- α-cristobalite SiO2(101) with 4.9 single silanols per nm², band of the symmetric C-H stretch of CH3 bonded to O (one mode per cell) at the reacting site after the step O-HfCl3* + MeOH → O-HfCl2(OMe)* + HCl (earlier: HfCl4 binds at O-H and loses Cl as HCl), 1.6 nm² cell: r²SCAN+rVV10 (remark: not checked against measurements; the product may have lower forms) absolute IR intensity A per cell (E-field perpendicular to the surface) 0.6 km/mol